Computed values

HSE06 on r2SCAN geometries predicts that a Ga atom (bonded to 4 O; 3.50 Å from the defect) at an O vacancy holding one H (charge -1; as H on metal; the missing O was bonded to 2 Ga and 1 Zn; nearest metals Ga at 1.8 Å, Ga at 1.9 Å, Zn at 2.4 Å, Zn at 3.1 Å and Zn at 3.3 Å) in amorphous InGaZnO₄ with a low mass density of 5.24 g cm⁻³ (remark: such values missed their lab check; a learned potential made the glass; metals trap two of the electrons, and in HSE06 such forms are almost never as stable as charge +1) has a gallium-71 quadrupolar coupling C_Q of -9.1 MHz.